First-principles data

1. PbCdTe$_2$ (lead cadmium telluride) [P3m1]: PBEsol energy of formation -0.22 eV/atom
2. Ca$_4$Sc$_2$Mn$_2$O$_{11}$ (calcium scandium manganese oxide) [P4/mmm]: r2SCAN (remark: not the ground state; doubtful: it includes the strain energy of another functional's geometry) energy of formation -2.90 eV/atom
3. HfTeSe [P3m1]: r²SCAN+rVV10 (remark: doubtful: it includes the strain energy of another functional's geometry) energy of formation -1.25 eV/atom
4. ErV$_2$Fe$_{10}$ intermetallic [Immm]: PBE energy of formation -0.08 eV/atom
5. ZrSnCaSrO$_6$ [F$\bar{4}$3m]: r2SCAN energy of formation -3.00 eV/atom
6. SnWO5 [I4mm]: WC (remark: doubtful: it includes the strain energy of another functional's geometry) energy of formation -1.75 eV/atom
7. HfSi$_5$C$_6$ [P3m1]: PBEsol (remark: doubtful: it includes the strain energy of another functional's geometry) energy of formation -0.16 eV/atom
8. WTiCN [P3m1]: PBE energy of formation -0.48 eV/atom
9. Pd$_3$Ca$_2$Ba$_2$HgO$_8$ [P4/mmm]: PBEsol energy of formation -1.67 eV/atom
10. NbCr$_2$Ru$_3$B$_3$ (niobium chromium ruthenium boride) [Pmma]: PBE energy of formation -0.34 eV/atom
11. Mo$_3$O (molybdenum oxide) [P$\bar{3}$1c]: PBE (remark: doubtful: it includes the strain energy of another functional's geometry) energy of formation -0.25 eV/atom
12. Ba$_2$HoCoSe$_5$ (barium holmium cobalt selenide) [P$\bar{1}$]: PBE energy of formation -1.72 eV/atom
13. platinum dibismuthide [P31m]: MACE-MPA-0 (machine-learned potential) energy of formation -0.24 eV/atom
14. ordered W$_{0.5}$Mo$_{1.5}$IrPt [Pmm2]: RPBE (remark: doubtful: it includes the strain energy of another functional's geometry) energy of formation -0.29 eV/atom
15. NaTl-type InLi: LDA energy of formation -0.35 eV/atom
16. AlPS$_2$Te$_2$ [C2]: LDA (remark: doubtful: it includes the strain energy of another functional's geometry) energy of formation -0.28 eV/atom
17. MoTaS$_2$Te$_2$ [P$\bar{6}$m2]: PBE+D3(BJ) energy of formation -0.72 eV/atom
18. TaOTe [Pmn2$_1$]: r2SCAN (remark: doubtful: it includes the strain energy of another functional's geometry) energy of formation -1.29 eV/atom
19. Gd$_4$Cu$_5$P$_7$ (gadolinium copper phosphide) [I$\bar{4}$2m]: PBE+U energy of formation -0.80 eV/atom
20. ordered Zr$_{0.5}$Ti$_{0.5}$C [Pmmn]: optB88-vdW (remark: doubtful: it includes the strain energy of another functional's geometry) energy of formation -0.98 eV/atom
21. SrCa3O4 [R-3m]: PBE energy of formation -3.09 eV/atom
22. Sc3TaO7 [C2221]: MACE-MPA-0 (machine-learned potential) energy of formation -3.43 eV/atom
23. MoRh9 [P-6m2]: r2SCAN energy of formation -0.01 eV/atom
24. ZrTaSi$_2$ (zirconium tantalum silicide) [Cmmm]: PBEsol (remark: doubtful: it includes the strain energy of another functional's geometry) energy of formation -0.45 eV/atom